First-principles data

At the DFT-r2SCAN level, Zn3CdS3Se (Cm) ((001)-plane biaxial strain: -0.8%) shows a static dielectric constant of 8.8. According to PBE+D3, rock-salt calcium monotelluride (Fm-3m) has a static dielectric constant of 12.6.